Simulation summary

1. W8AlY7O32 in P1, No. 1: r2SCAN+U bulk modulus B 152 GPa
2. Zn2Mg3O5 in I4/mmm, No. 139: HSE06 with spin-orbit coupling where it matters, at 300 K conduction-band DOS effective mass from HSE06 0.34 m₀